In2Ag3Au (P-6m2, #187), at 8 gigapascals by DFT-PBE => density of states within about 0.2 eV of the Fermi energy 0.208 states/eV per atom
MnAgRb2F6 (Fm-3m, #225) by optB86b-vdW => density of states within about 0.2 eV of the Fermi energy 0.219 states/eV per atom, spin polarization ratio near the Fermi energy 100 %, maximum local spin moment 3.718 μ_B
B2 ZrRu (Pm-3m) by DFT-r2SCAN => density of states within about 0.2 eV of the Fermi energy 0.253 states/eV per atom, Hill shear modulus 89.99 GPa, E_Hill 233.7 GPa, single-crystal elastic constant C11 365.3 GPa, single-crystal elastic constant C12 107.1 GPa, single-crystal elastic constant C44 70.43 GPa
NbTa2Si6 (C222, #21), +1.2% axial strain in the [010] direction by DFT-PBEsol => density of states within about 0.2 eV of the Fermi energy 0.345 states/eV per atom, E_strain 2.166 meV atom⁻¹, uniaxial normal stress (compression negative) 4.079 GPa